Crystal  System  Theory  Remark  ETS(covered) − ETS(clean), both relative to the gas phase [eV]
the reaction RuO(EtCp)* → Ru(EtCp)* + O* on Ru(10-15) precovered with 11.8 O per nm²  1.35 nm² cell  r2SCAN+rVV10//rev-vdW-DF2  the same calculation in rev-vdW-DF2 missed its lab check on clean surfaces' barriers; the layer rearranges into a higher form than its reference, and a lower one may exist; the search may have missed a lower arrangement of the layer; it binds differently on the clean surface  3.54
reaction MoH2Cp2* → MoH2(Cp)* + (Cp)* on Si-terminated tetragonal MoSi2(112) precovered with 7.3 H per nm²  supercell area of 1.65 nm²  RPBE//rev-vdW-DF2  the surface itself rearranges; the layer rearranges into a higher form than its reference, and a lower one may exist; DFT didn't follow the whole path; the clean surface's value is doubtful  1.62